Simulation summary

At the r2SCAN+rVV10 level, α-GeTe shows a calculated Kane parameter Ep for the transition across the lowest direct bandgap of 4.38 eV.

According to r2SCAN+rVV10, Be3As2 (space group I-42d) has a calculated Kane parameter Ep for the transition across the lowest direct bandgap of 0.00 eV.

At the r2SCAN+rVV10 level, β-Ga2O3 (space group C2/m) shows a calculated Kane parameter Ep for the transition across the lowest direct bandgap of 2.48 eV.

At the r2SCAN+rVV10 level, Rb2TiAs2 (space group Ibam) (gap: HSE06, wavelength: 589, thickness: 500) shows a calculated Kane parameter Ep for the transition across the lowest direct bandgap of 0.00 eV.

At the r2SCAN+rVV10 level, K4BeAs2 (space group R-3m, No. 166) shows a calculated Kane parameter Ep for the transition across the lowest direct bandgap of 0.00 eV and a calculated optical absorption edge minus bandgap of 0.83 eV.

According to r2SCAN+rVV10, CsGeI3 (space group R3m) has a calculated Kane parameter Ep for the transition across the lowest direct bandgap of 3.33 eV.

At the DFT (PBE) level, KTe (space group P6_3/mmc, No. 194) (gap: HSE06, wavelength: 589, thickness: 500) shows a calculated Kane parameter Ep for the transition across the lowest direct bandgap of 0.84 eV.

According to r2SCAN meta-GGA, Sn2Ta2O7 (space group Cc) has a calculated Kane parameter Ep for the transition across the lowest direct bandgap of 0.33 eV.

At the r2SCAN meta-GGA level, Na4BeAs2 (space group R-3m, No. 166) shows a calculated Kane parameter Ep for the transition across the lowest direct bandgap of 0.00 eV.

At the r2SCAN+rVV10 level, TeBr2Cl2 (space group I-42m) shows a calculated Kane parameter Ep for the transition across the lowest direct bandgap of 1.29 eV.

According to r2SCAN+rVV10, Ag2CeBr6 (space group P-31m) has a calculated Kane parameter Ep for the transition across the lowest direct bandgap of 0.00 eV and a calculated optical absorption edge minus bandgap of 0.14 eV.

According to r2SCAN+rVV10, Na3As-type Na3Sb has a calculated Kane parameter Ep for the transition across the lowest direct bandgap of 4.83 eV and a calculated optical absorption edge minus bandgap of 0.09 eV.

According to r2SCAN+rVV10, LiSbSe2 (space group Cm, No. 8) has a calculated Kane parameter Ep for the transition across the lowest direct bandgap of 3.39 eV and a calculated optical absorption edge minus bandgap of 0.01 eV.

According to r2SCAN+rVV10, CdSnSBr2 (space group Cmcm, No. 63) has a calculated Kane parameter Ep for the transition across the lowest direct bandgap of 0.21 eV.

According to r2SCAN+rVV10, LiCuZrS3 (space group Cmc2_1, No. 36) (gap: HSE06, wavelength: 589, thickness: 500) has a calculated Kane parameter Ep for the transition across the lowest direct bandgap of 0.30 eV.

At the r2SCAN meta-GGA level, BaS3 (space group P-421m) (gap: HSE06, wavelength: 589, thickness: 500) shows a calculated Kane parameter Ep for the transition across the lowest direct bandgap of 0.73 eV.

According to r2SCAN+rVV10, LiBaP (space group P4/nmm) (gap: G0W0, wavelength: 589, thickness: 100) has a calculated Kane parameter Ep for the transition across the lowest direct bandgap of 1.92 eV.

At the r2SCAN+rVV10 level, AgGeF5 (space group I-4, No. 82) shows a calculated Kane parameter Ep for the transition across the lowest direct bandgap of 0.05 eV.

At the r2SCAN meta-GGA level, ZnIn2S4 (space group P3m1, No. 156) shows a calculated Kane parameter Ep for the transition across the lowest direct bandgap of 0.69 eV and a calculated optical absorption edge minus bandgap of 0.68 eV.

According to r2SCAN+rVV10, Ca2VN3 (space group C2/c) has a calculated Kane parameter Ep for the transition across the lowest direct bandgap of 0.74 eV.

At the r2SCAN meta-GGA level, RbMg2As2H (space group I4mm, No. 107) shows a calculated Kane parameter Ep for the transition across the lowest direct bandgap of 0.45 eV and a calculated optical absorption edge minus bandgap of 0.60 eV.

At the r2SCAN+rVV10 level, Cd2SI2 (space group R-3m, No. 166) shows a calculated Kane parameter Ep for the transition across the lowest direct bandgap of 0.00 eV and a calculated optical absorption edge minus bandgap of 0.60 eV.

At the r2SCAN+rVV10 level, KNaTe3 (space group Pmmn, No. 59) shows a calculated Kane parameter Ep for the transition across the lowest direct bandgap of 0.01 eV.

At the r2SCAN meta-GGA level, KTaMoO6 (space group Cmm2, No. 35) shows a calculated Kane parameter Ep for the transition across the lowest direct bandgap of 0.02 eV.